Compound & Space group & Case & Functional & Remark & Result \\
\hline
gas-phase ion-pair formation e⁻ + AuMe(PH3) → Au(PH3)⁺ + CH3⁻ + e⁻ & - & - & B2GP-PLYP-D3(BJ)//ωB97X-D3(BJ) & not checked against measurements & reaction threshold energy from thermochemistry at 0 K 9.79 eV \\
bixbyite In2O3 & Ia-3 & Ga on In's site next to a vacancy of In, charge 0, spin 1/2, on the In site with 6 O at a mean 2.19 Å and the In site with 6 O at a mean 2.19 Å, about C1 symmetry, nucleus: O with 4 In at 2.17 to 2.23 Å, 3.6 Å from the atom with the most spin & r2SCAN on HSE06 geometries & - & electric quadrupole interaction constant eQV_zz/h of O-17 -1.13 MHz; integrated spin magnetization in the atom's Voronoi volume 0.022 electrons \\